Simulation summary

Q: What does r2SCAN+rVV10 give for the reaction O-Zr(NMe2)3* + H2 → O-ZrH(NMe2)2* + HNMe2 (co-reactant's ligand exchange; following O-H* + Zr(NMe2)4 → O-Zr(NMe2)3* + HNMe2; the grafted Zr is bonded to one O and one OH of the surface) on hydroxylated α-cristobalite SiO2(101) (single silanols, 4.9 OH/nm²) (1.63 nm² cell) (remark: the starting surface has a lower form; charges from the smooth valence density)?
A: The Bader partial charge q of the Zr reaction center in the transition state is 2.42 e and the Bader partial charge q of the N reaction center in the transition state is -1.22 e.